Task: estimate the ωB97X-D3(BJ) result for the transition state of the gas-phase ligand exchange SiF4 + BCl3 → SiClF3 + BCl2F (singlet path).
Answer: imag. freq. (abs. value) 116 cm^-1 and Hirshfeld group charge Q of the atoms originating from the first reactant 0.00 e

Task: estimate the ωB97X-D3(BJ) result for the transition structure for forming GaF₂ and GeH₃F from GaF₃ and GeH₃ by gas-phase abstraction (doublet path).
Answer: imag. freq. (abs. value) 178 cm^-1, d(Ga–Ge) of the additional bond between the reactants 2.69 Å, order of the additional gallium-germanium bond between the two reacting species from Mayer analysis 0.53, Hirshfeld group charge Q of the atoms originating from the first reactant -0.23 e and α minus β electron population on the first reactant's atoms 0.63